An atomically thin sheet of gallium selenide was studied in PBEsol, where its conduction band minimum below the vacuum level equals 3.7 eV. Within PBE, Mg2Zn5STe6 (R3m) is found to have a mass density of 4.723 g/cm³, an avg. NN distance rNN of 2.635 angstrom, a lattice parameter a of 4.359 angstrom, a c-axis length of 75.20 angstrom and an average of the 4 shortest interatomic distances from the Mg site of 2.764 angstrom. Within PBE+D3(BJ), monoclinic SnSSe (No. 11) is found to have a lattice parameter a of 5.921 angstrom, a unit cell dimension b of 3.757 angstrom, a c-axis length of 6.492 angstrom, a mass density of 5.283 g/cm³, an avg. NN distance rNN of 2.632 angstrom and a lattice angle β of the conventional cell of 90.56 deg. Within PBEsol, trigonal Mo3WS7Se (No. 156) (under biaxial strain of +2% in the (0001) plane) (remark: doubtful: the gap is so narrow that the bands may be inverted) is found to have a CBM effective mass of 0.62 m₀.